Calculated properties

At the rev-vdW-DF2 level, the band of the antisymmetric C-H stretch of CH3 bonded to N (the higher in wavenumber of 2 such; 5 modes per cell) at the reacting site after the step O-H* + Hf(NMe2)4 → O-Hf(NMe2)3* + HNMe2 on OH/H-terminated AlN(10-10) (one OH on each surface Al, one H on each surface N) (0.9 nm² cell) (remark: the product may have lower forms) shows a harmonic wavenumber (intensity-weighted mean) of 2974 cm-1.
According to PBEsol on HSE06 geometries, S on Si's site next to Sn on Si's site in diamond cubic Si (space group Fd-3m) (charge +1, spin 1/2, about C3v symmetry, nucleus: Si with 4 Si at 2.36 Å, 5.86 Å from the atom with the most spin, mean of 6 alike) (remark: probably depends on the cell's size; the isotropic part lacks core polarization) has an isotropic ²⁹Si hyperfine coupling a of -16.4 MHz and an axial ²⁹Si hyperfine coupling b (A∥ = a + 2b) of -0.41 MHz.
According to r2SCAN+rVV10, lithium-substituted bulk Zn0.67Mg0.33O in the graphite-like hexagonal phase (sheets held planar, 4.17% of cations substituted, compensated by removing 2.08% of the oxygen) (stress-free, one quasi-random Zn30Mg16Li2O47 cell) has a mean Bader charge of Zn of 1.30 e, a mean Bader charge of Mg of 1.74 e, a mean Bader charge of Li of 0.89 e and a mean Bader charge of O of -1.46 e.
At the rev-vdW-DF2 level, the band of the rock of SH2 bonded to Zn (mixed with the wag of SH2 bonded to Zn; 3 modes per cell) at the reacting site before the step S-H* + SiMe3(NMe2) → S-SiMe3* + HNMe2 on H2S/zb-ZnS(110) (one molecule per top-layer Zn, 1/3 dissociated into SH and H) (1.2 nm² cell) shows a harmonic wavenumber (intensity-weighted mean) of 593 cm-1.
At the HSE06 on r2SCAN geometries level, an O atom (bonded to 3 In at 2.08 to 2.14 Å) in amorphous 2:1:3 indium-gallium-zinc oxide (defect-free, quenched sample 4) (remark: such values missed their lab check; a learned potential made the glass) shows a quadrupole coupling C_Q of ¹⁷O of 5.65 MHz.
At the binary-encounter-Bethe (BEB) theory on G0W0 levels//ωB97X-D3(BJ) level, gaseous LaCl3(NHMe2) (name: trichloro(dimethylamine)lanthanum) (remark: not checked against measurements) shows a total electron-impact ionization cross section at 12 eV of 0.871 Å², a total electron-impact ionization cross section at 15 eV of 4.36 Å², a total electron-impact ionization cross section at 20 eV of 9.90 Å², a total electron-impact ionization cross section at 30 eV of 17.4 Å², a total electron-impact ionization cross section at 50 eV of 23.4 Å² and a total electron-impact ionization cross section at 70 eV of 24.4 Å².
At the binary-encounter-Bethe (BEB) theory on G0W0 levels//ωB97X-D3(BJ) level, gaseous Zr(NCO)(OMe)3 (name: (isocyanato)trimethoxozirconium) (remark: not checked against measurements) shows a peak total electron-impact ionization cross section of 23.7 Å² and an electron energy at the peak of the ionization cross section of 84 eV.
At the ωB97M-V/SMD//B3LYP-D4 level, F⁻-induced Hf–N scission under aqueous conditions in the HfF3-NH2 cluster model of an oxidized hafnium nitride surface (3 further explicit waters, etchant at 1 mol/L, a path on which the metal first binds the new group) (remark: this method missed its lab check; includes the metal's uptake of water; the metal may hold too few waters) shows an electronic energy of the reactant complex relative to the separated reactants of -220.4 kJ/mol, an electronic energy of the first transition state relative to the separated reactants (Hf-F forms) of -203.0 kJ/mol, an electronic energy of the intermediate relative to the separated reactants (with the bond whole and a new group other than water on the metal) of -263.5 kJ/mol, an electronic energy of the second transition state relative to the separated reactants (Hf-N breaks) of -217.9 kJ/mol and an electronic energy of the product complex relative to the separated reactants of -262.6 kJ/mol.